DFT results

We ran r²SCAN+rVV10 on monoclinic La6Sb3AsS2 (space group No. 12) and found that its PDOS(EF) of sulfur 3p orbitals per eV per atom of S is 0.045.
We ran r2SCAN meta-GGA on monoclinic Ba2In2Ge2As (space group No. 12) and found that its PDOS(EF) of arsenic 4p orbitals per eV per atom of As is 0.18.
When tetragonal Ca2Au3Zn4Sn (space group No. 115) is calculated with r2SCAN meta-GGA, the PDOS(EF) of calcium 3d orbitals per eV per atom of Ca is 0.56, the PDOS(EF) of gold 5d orbitals per eV per atom of Au is 0.066, the PDOS(EF) of zinc 3d orbitals per eV per atom of Zn is 0.007, the PDOS(EF) of tin 5s orbitals per eV per atom of Sn is 0.061 and the PDOS(EF) of tin 5p orbitals per eV per atom of Sn is 0.42.
We ran r2SCAN meta-GGA on La2PdGa3 (space group Fmmm) and found that its PDOS(EF) of lanthanum 5d orbitals per eV per atom of La is 0.83, its PDOS(EF) of lanthanum 4f orbitals per eV per atom of La is 0.095, its PDOS(EF) of palladium 4d orbitals per eV per atom of Pd is 0.27, its PDOS(EF) of gallium 4s orbitals per eV per atom of Ga is 0.022 and its PDOS(EF) of gallium 4p orbitals per eV per atom of Ga is 0.58.
We ran r2SCAN meta-GGA on orthorhombic Hf3As2 (space group No. 62) and found that its PDOS(EF) of hafnium 5d orbitals per eV per atom of Hf is 0.58, its PDOS(EF) of arsenic 4s orbitals per eV per atom of As is 0.009 and its PDOS(EF) of arsenic 4p orbitals per eV per atom of As is 0.065.
When cubic Fe2PtAl (space group No. 216) is calculated with r2SCAN meta-GGA, the PDOS(EF) of iron 3d orbitals per eV per atom of Fe is 0.56, the PDOS(EF) of platinum 5d orbitals per eV per atom of Pt is 0.26 and the PDOS(EF) of aluminum 3p orbitals per eV per atom of Al is 0.21.
We ran r²SCAN+rVV10 on La5PdSe4 (space group I4/mmm) and found that its PDOS(EF) of lanthanum 5d orbitals per eV per atom of La is 1.00, its PDOS(EF) of lanthanum 4f orbitals per eV per atom of La is 0.15, its PDOS(EF) of palladium 4d orbitals per eV per atom of Pd is 0.20 and its PDOS(EF) of selenium 4p orbitals per eV per atom of Se is 0.059.
We ran r2SCAN meta-GGA on orthorhombic CaNi5Si3 (space group No. 63) and found that its PDOS(EF) of calcium 3d orbitals per eV per atom of Ca is 0.28, its PDOS(EF) of nickel 3d orbitals per eV per atom of Ni is 0.44 and its PDOS(EF) of silicon 3p orbitals per eV per atom of Si is 0.33.